DFT results

Compound & Symmetry & Method & Formation energy per F atom by the RPA [eV] \\
\hline
SnF$_{4}$ & I4/mmm & derived from the RPA on formation and cohesion (on r²SCAN's orbitals) & -3.17 \\
Na2SnF6 & P42/mnm & derived from the RPA on formation and cohesion (on r²SCAN's orbitals) & -4.35 \\